Computed values

harmonic transition-state theory on RPBE//rev-vdW-DF2 predicts that the reaction N2H4* → 2 NH2* on Ru(0001) precovered with 1.3 hfac per nm² (1.59 nm² cell, hfac: hexafluoroacetylacetonate) has a log₁₀ of the forward rate constant kf (s⁻¹) at 200 °C of 8.2, a log₁₀ of the forward rate constant kf (s⁻¹) at 300 °C of 9.2, a log₁₀ of the forward rate constant kf (s⁻¹) at 400 °C of 9.8 and a log10 of the reverse rate constant in s⁻¹ at 300 °C, per site at unit coverages of -0.1.

harmonic transition-state theory on r²SCAN+rVV10//rev-vdW-DF2 predicts that AlH(CH3)2Cl* → Al(CH3)2Cl* + H* on the Al-terminated Ni2Al3(10-11) surface (remark: the same calculation in rev-vdW-DF2 missed its lab check on barriers) has a log₁₀ of the forward rate constant kf (s⁻¹) at 200 °C of 9.0, a log₁₀ of the forward rate constant kf (s⁻¹) at 300 °C of 9.7, a log₁₀ of the forward rate constant kf (s⁻¹) at 400 °C of 10.2 and a log10 of the reverse rate constant in s⁻¹ at 300 °C, per site at unit coverages of 9.8.

harmonic transition-state theory on optB88-vdW//rev-vdW-DF2 gives adsorbed CH2C → adsorbed CHC + adsorbed H on θ-CuAl2(101) with Al/Cu termination (remark: the same calculation in rev-vdW-DF2 missed its lab check on barriers; the surface itself rearranges) a log₁₀ of the forward rate constant kf (s⁻¹) at 200 °C of 2.0, a log₁₀ of the forward rate constant kf (s⁻¹) at 300 °C of 3.9 and a log₁₀ of the forward rate constant kf (s⁻¹) at 400 °C of 5.3.

harmonic transition-state theory on RPBE//rev-vdW-DF2 gives the reaction Si2H6* → 2 SiH3* on Co/Si-terminated CoSi(100) precovered with 1.9 (EtCp) per nm² (slab area 1.56 × 10⁻¹⁴ cm² per cell) (remark: it may split as it lands; the barrier may be too high, as the path starts above the reactants' lowest state; a lower path, on which other bonds change too, may exist) a log₁₀ of the forward rate constant kf (s⁻¹) at 200 °C of 2.1, a log₁₀ of the forward rate constant kf (s⁻¹) at 300 °C of 4.0 and a log₁₀ of the forward rate constant kf (s⁻¹) at 400 °C of 5.2.